First-principles data

Crystal; Case; Method; Remark; Result
gaseous SeEtCl⁻; doublet, anion of: chloro(ethyl)selenium; ωB97X-D3(BJ); -; "centre-to-ligand Se–C distance 1.945 Å; Se–Cl distance 2.839 Å; bond angle ∠(C–Se–Cl) 84 degrees"
Mo(CH2CHCHCH)(a) → Mo(a) + CH2CHCHCH(a) on the (110) face of molybdenum; -; RPBE//rev-vdW-DF2; -; forward barrier Ea,fwd, referenced to the adsorbed reactant 0.51 eV
parallel-plate capacitor of wurtzite-type Al0.67Sc0.33N(0001) with both Al(001) plates grounded; thickness 8 cation layers, zigzag-chain ordering of the minority cation, fcc-Al strained to the film's in-plane lattice, single domain, abrupt interfaces, P pointing from the first layer to the last; r2SCAN+rVV10; "not checked against measurements; an electrode reconstructed"; "layer-projected DOS at the Fermi energy, cation layer 1 0.025 per eV per cation; layer-projected DOS at the Fermi energy, cation layer 2 0.0037 per eV per cation; layer-projected DOS at the Fermi energy, cation layer 3 0.00069 per eV per cation; layer-projected DOS at the Fermi energy, cation layer 4 0.00011 per eV per cation; layer-projected DOS at the Fermi energy, cation layer 5 0.00014 per eV per cation; layer-projected DOS at the Fermi energy, cation layer 6 0.00074 per eV per cation"
the gas-phase ion-pair formation e⁻ + TiFCl → TiF⁺ + Cl⁻ + e⁻; -; r2SCAN-D4//ωB97X-D3(BJ); not checked against measurements; thermodynamic energy threshold E_thr at 0 K 8.55 eV
0.25 ML O(hcp)/Ru(0001)-(2×2); C atom (bonded to H, O and 2 C) of intact adsorbed AlMe2(OiPr), surface coverage 0.99 nm⁻²; PBEsol ΔSCF on r2SCAN+rVV10 geometries; not checked against measurements; core-level C 1s binding-energy shift (relative to C bonded to H, O and 2 C in gaseous AlMe2(OiPr), after adding the adsorbate-free surface's work function) -1.15 eV
HfOF2 in amorphous form; reaction Hf* + F* + SiCl4(g) → HfCl* + SiFCl3(g) at a top Hf atom (originally bonded to 6 F), surface area of 1.39 nm² per cell; ωB97M-V//r2SCAN+rVV10; "not checked against measurements; one site of one small amorphous model"; ΔE_rxn for the ligand-uptake step -0.27 eV
one Ga atom on a free-standing pristine MoSe2 monolayer with the trigonal prismatic 1H structure; -; r2SCAN+rVV10; not checked against measurements; Eb for penetration through the sheet, from the landing site 3.15 eV
am-SiO2 with a surface OH concentration of 4.1 per nm²; "surface O atom (bonded to Si, and to Si of the adsorbate; 0.4 Å below the adsorbate-free surface's top heavy atom) beside the adsorbed product of the step O-H* + SiH2(NHtBu)2 → O-SiH2(NHtBu)* + tBuNH2, surface coverage 0.69 nm⁻²"; r2SCAN on r2SCAN+rVV10 geometries; "one small patch, and a learned potential made the glass; the surface is metastable, as it has a lower form; the product may have lower forms"; "ground-state Bader charge of O -1.63 e; QTAIM charge of O in the presence of the core hole, including the hole's charge -0.90 e"
m-ZrO2; substitutional F impurity at the O site, Wyckoff 4e, neighbour shell 3 × Zr + 1 × O, d_avg = 2.21 Å; r2SCAN with HSE06 band edges; "a further charge may be stable; this method missed its lab check"; "highest stable charge state 1 e; lowest stable charge state 0.00 e"
monoclinic HfO2; vacant O lattice site, 1E20/cm3 uncharged defects at 4-coordinated O sites; HSE06 (partly with r2SCAN force constants) + T-matrix and Boltzmann transport; "the same calculation in r2SCAN missed its lab check; the host's anharmonic force constants fit less well than usual; a lower structure may have been missed; this charge state may not be the stable one"; "mean phonon relaxation rate due to defect scattering at 1.5 THz 0.82 ns⁻¹; mean phonon relaxation rate due to defect scattering at 2 THz 3.1 ns⁻¹; mean phonon relaxation rate due to defect scattering at 3 THz 14 ns⁻¹; mean phonon relaxation rate due to defect scattering at 4 THz 22 ns⁻¹; mean phonon relaxation rate due to defect scattering at 6 THz 17 ns⁻¹; mean phonon relaxation rate due to defect scattering at 8 THz 18 ns⁻¹"
amorphous Ga-Zn oxide (Ga:Zn = 1:5); "O vacancy (charge +1; the missing O was bonded to 1 Ga and 3 Zn; nearest metals Ga at 1.5 Å, Zn at 1.9 Å, Zn at 2.2 Å, Zn at 2.3 Å and Zn at 3.4 Å)"; HSE06 on r2SCAN geometries; "not checked against measurements; a learned potential made the glass; this form is never the stable one in HSE06"; "overall ESR hyperfine broadening from In, Ga and H nuclei (standard deviation σ) 44.2 mT; root-mean-square width of the entire electron spin resonance spectrum arising from indium, gallium and hydrogen hyperfine interactions (neglecting the nucleus that broadens it most) 0.3 mT; participation ratio P of the spin distribution (~150-atom cell, whole cell = 1) 0.052"
tetragonal (P42/nmc) ZrO2 with Ca on 6.25% of the cation sites and W on 6.25% of the cation sites; stress-free, one quasi-random Zr28Ca2W2O64 cell; r2SCAN+rVV10; -; "ECN(Ca) 7.6; mean Ca bond length 2.358 Å; ECN(Zr) 6.5; mean Zr bond length 2.146 Å; ECN(W) 4.8; mean W bond length 1.867 Å"